According to LAK on r2SCAN geometries, an In atom (bonded to 5 O; 3.46 Å from the defect) at an O vacancy (charge +2; the missing O was bonded to 2 In and 2 Zn; nearest metals In at 2.0 Å, In at 2.2 Å, Zn at 2.6 Å, Zn at 2.9 Å and Zn at 3.1 Å) in amorphous 3:1:1 indium-gallium-zinc oxide (remark: such values missed their lab check, which had only other elements; a learned potential made the glass; includes a lasting rearrangement of the glass) has a quadrupole coupling C_Q of ¹¹⁵In of 285 MHz.
At the HSE06 on r2SCAN geometries level, an In atom (with a share of the trapped electrons; neighbours O at 2.05, 2.09, 2.15 and 2.23 Å; nearest metal In at 2.91 Å; 2.16 Å from the defect) at an O vacancy with one H 2.6 Å away (charge -1; as H on metal; the missing O was bonded to 3 In and 1 Ga; the metals nearest to the vacant site are In at 1.7 Å, Ga at 2.2 Å, In at 2.2 Å, Ga at 2.5 Å and Ga at 3.5 Å) in In-Ga-O in the amorphous phase (In:Ga at. ratio 2:1) (remark: such values missed their lab check, which had only other elements; a learned potential made the glass; metals trap two of the electrons, and in HSE06 such forms are almost never as stable as charge +1; the sign means little, as η is near 1) shows a quadrupole coupling C_Q of ¹¹⁵In of 147 MHz and a field-gradient asymmetry η of 0.87.
At the LAK on r2SCAN geometries level, an In atom (bonded to 6 O at 2.02 to 2.50 Å) in amorphous 3:2:1 indium-gallium-zinc oxide (no defects, quench #5) (remark: such values missed their lab check, which had only other elements; a learned potential made the glass) shows a quadrupole coupling C_Q of ¹¹⁵In of -283 MHz.
At the DFT (r2SCAN) level, an In atom (bonded to 6 O; 2.84 Å from the defect) at interstitial H (charge +1; as a hydroxyl; nearest metals Ga at 2.3 Å, Ga at 2.5 Å, In at 2.8 Å, Ga at 2.8 Å and In at 3.3 Å) in amorphous In-Ga oxide (In:Ga = 1:5) (remark: such values missed their lab check, which had only other elements; a learned potential made the glass; includes a lasting rearrangement of the glass) shows a quadrupole coupling C_Q of ¹¹⁵In of 228 MHz and a field-gradient asymmetry η of 0.26.
At the HSE06 on r2SCAN geometries level, an In atom (with a share of the trapped electrons; neighbours O at 2.06, 2.10, 2.24 and 2.32 Å; nearest metal In at 2.66 Å; 5.21 Å from the defect) at interstitial H (charge -1; as a hydroxyl; nearest metals In at 2.5 Å, In at 2.5 Å, In at 2.8 Å, In at 3.0 Å and In at 3.3 Å) in amorphous In-Ga oxide (In:Ga = 3:1) (remark: such values missed their lab check, which had only other elements; a learned potential made the glass; it may ionize in a larger cell; metals trap two of the electrons, and in HSE06 such forms are almost never as stable as charge +1; includes a lasting rearrangement of the glass) shows a quadrupole coupling C_Q of ¹¹⁵In of 205 MHz and a field-gradient asymmetry η of 0.45.
According to HSE06 on r2SCAN geometries, an In atom (bonded to 6 O; 3.66 Å from the defect) at interstitial H (charge -1; as H on metal; nearest metals Zn at 1.9 Å, In at 2.0 Å, Zn at 2.1 Å, Zn at 2.8 Å and In at 3.3 Å) in In-Zn-O in the amorphous phase (In:Zn at. ratio 2:1) (remark: such values missed their lab check, which had only other elements; a learned potential made the glass; usually not the lowest form at this charge) has a quadrupole coupling C_Q of ¹¹⁵In of -284 MHz.
According to DFT (r2SCAN), an In atom (with a share of the trapped electrons; neighbours O at 2.17, 2.17, 2.18 and 2.34 Å; nearest metal In at 2.80 Å; 4.26 Å from the defect) at an O vacancy holding one H (charge -1; as H on metal; the missing O was bonded to 3 In and 1 Ga; nearest metals Ga at 2.0 Å, In at 2.3 Å, In at 2.3 Å, In at 2.4 Å and Ga at 2.8 Å) in amorphous 2:3:1 indium-gallium-zinc oxide (remark: such values missed their lab check, which had only other elements; a learned potential made the glass; it may ionize in a larger cell; metals trap two of the electrons, and in HSE06 such forms are almost never as stable as charge +1; includes a lasting rearrangement of the glass) has a quadrupole coupling C_Q of ¹¹⁵In of -210 MHz and a field-gradient asymmetry η of 0.66.
At the r2SCAN with semicore states level, an In atom (bonded to 6 O at 2.11 to 2.59 Å) in amorphous In2O3 (no defects, quench #5) (remark: such values missed their lab check, which had only other elements; a learned potential made the glass) shows a quadrupole coupling C_Q of ¹¹⁵In of -237 MHz.